r2SCAN meta-GGA run on ordered In0.4Ga0.4Al0.2P (No. 160), (11-20)-oriented surface, film 4.0 angstroms in thickness finished: ionization potential = 5.85 eV
GGA-PBEsol run on NiPd (No. 166), (10-10)-oriented surface, film 3.8 angstroms in thickness finished: mean distance to the nearest neighbour = 2.451 Å, distance between the film's outermost nuclei = 2.779 Å, shortest distance between two atoms = 2.333 Å